low-density amorphous structure of InGaZnO₄ at 5.53 grams per cubic centimetre, In atom (bonded to 6 O; 3.78 Å from the defect) at an O vacancy holding two H (charge 0; as two H on metals; the missing O was bonded to 2 In and 2 Zn; nearest metals In at 2.0 Å, Zn at 2.2 Å, In at 2.3 Å, Zn at 2.5 Å and Zn at 3.5 Å) | r2SCAN (remark: such values missed their lab check, which had only other elements; a learned potential made the glass) | QCC C_Q for In-115 140 MHz | asymmetry η_Q of the quadrupole coupling tensor 0.40
surface-fluorinated α-Al₂O₃(0001), 15.3 F nm⁻², ligand transfer F* + Si(CH3)4 → CH3* + SiF(CH3)3, which hands CH3 to a top Al atom (originally bonded to 3 O and 3 F), 1.37 nm² supercell | transition-state theory on ωB97M-V//r²SCAN+rVV10 (remark: r2SCAN+rVV10 missed its lab check on barriers; a surface atom is also pulled from its site) | log10 of the kinetic constant in s⁻¹ for the adsorbed molecule passing over the barrier at 150 °C -25.7 | log10 of the kinetic constant in s⁻¹ for the adsorbed molecule passing over the barrier at 250 °C -18.2 | log10 of the kinetic constant in s⁻¹ for the adsorbed molecule passing over the barrier at 350 °C -13.1